Calculations on orthorhombic lanthanum cuprate (+1.5% uniaxial strain along [010]) with r2SCAN yield a density of states within about 0.4 eV of the Fermi energy of 0.136 states/eV per atom, a total energy per atom referenced to zero strain of 1.687 meV/atom and a longitudinal stress in uniaxial tension (+) or compression (−) of 2.812 GPa.
Calculations on SiBi₄Te₇ (space group P3̄m1) with r2SCAN+rVV10 yield a mean atomic volume of 33.2 Å³ per atom.